Computed values

DFT-PBEsol predicts that Ta$_{\mathrm{Co}}$ in D019 MoCo$_{3}$ (No. 194) (1/18 substitution) has a substitution energy of 1.21 eV.
r2SCAN+rVV10 gives Al$_{\mathrm{Zn}}$ in ordered Cs$_{2}$Cd$_{0.5}$Zn$_{0.5}$Pb (No. 12) (1/4 substitution) a substitution energy of 0.46 eV.
DFT-r2SCAN predicts that La substituting for Ba in BaIrCu (C2/m) (1 in 12) has a substitution energy of -0.73 eV.
DFT-r2SCAN predicts that Pb$_{\mathrm{Al}}$ in ordered CuAlS$_{1.5}$Se$_{0.5}$ (No. 5) (1/8 substitution) has a substitution energy of 2.98 eV.